DFT results

With r²SCAN+rVV10, we obtain for the reaction Si-H* + Al(OiPr)3 → Si-Al(OiPr)2* + iPrOH (ligand exchange on a hydrogen-ended surface) on dimerized silicon (100)-(2×1) with one Si–H bond per dimer atom (periodic cell with a 1.18 nm² cross section) a new Al-Si bond length in the product of 2.42 Å.